Computed values

Crystal, System, Theory, Remark, Result
monoclinic HfO2 (-111) surface after fluorination (18.3 × 10¹⁴ F atoms/cm²), "surface Hf atom (bonded to 7 O and F; 5.5 Å below the adsorbate-free surface's top heavy atom) beside intact adsorbed AlMe3, coverage 0.76 per nm²", r2SCAN+rVV10, "the surface is metastable, as it has a lower form; partly dissociated, with a bond stretched by over 18%; at best metastable, as a reacted form is lower; a bond of the surface opens", length of the shortest hafnium–oxygen bond 2.05 angstrom; largest bonded Hf–O distance 2.21 angstrom; bond length d(Hf-F) 2.51 angstrom
low quartz (SiO2), "vacant O site complexed with a substitutional Zr impurity at the Si site, net spin 0 μB at charge 0 and 1 μB at charge -1", DD-r2SCAN, -, "generalized coordinate change ΔQ, charge states 0/-1 2.34 amu^½ Å; maximum ionic displacement between the 0 and -1 charge states 0.20 angstrom"